First-principles data

r²SCAN + spin-orbit coupling run on Sc4Co2Ga5 [P2/m] finished: magnetic anisotropy constant K = 0.050 MJ/m³, anisotropy energy E_ani = 0.030 meV per magnetic atom